Computed values

amorphous InGaZnO4, In atom (bonded to 6 O at 2.09 to 2.23 Å), defect-free, quenched sample 6 by LAK on r2SCAN geometries (remark: such values missed their lab check, which had only other elements; a learned potential made the glass) → nuclear quadrupole interaction constant C_Q(¹¹⁵In) 138 MHz